{"formula": "C", "sg": "Fd-3m", "case": "Hf on C's site, charge +1, spin 1/2, about Cs symmetry, nucleus: C with 4 C at 1.48 to 1.57 Å, 3.28 Å from the atom with the most spin, mean of 2 alike", "xc": "PBEsol on HSE06 geometries", "isotropic ¹³C hyperfine coupling a [MHz]": 10.7, "axial ¹³C hyperfine coupling b (A∥ = a + 2b) [MHz]": 0.63, "net spin on the atom (in its Voronoi cell) [electrons]": 0.006}
{"formula": "orthorhombic Hf₀.₅Zr₀.₅O₂ thin film between (111)-oriented TiN electrodes, with 5.6 additional oxygen atoms per square nanometer", "case": "O atom (bonded to 3 Ti at 2.18 to 2.19 Å and 2 Zr at 2.27 to 2.36 Å; 2.9 Å from the defect's centre; 1.3 Å outside the electrode's outer plane that the polarization points away from) at H on O's site (1.2 Å outside the electrode's outer plane that the polarization points away from) in a stack", "xc": "PBEsol ΔSCF on r²SCAN geometries", "remark": "atoms' shifts narrowly missed their lab check; one small model of the interface; the oxide has a head-to-head domain wall", "core-level O 1s binding-energy shift (relative to the same atom without the defect) [eV]": 0.08, "initial-state part of the O 1s shift (relative to the same atom without the defect) [eV]": 0.11, "final-state (screening) part of the O 1s shift (relative to the same atom without the defect) [eV]": -0.03}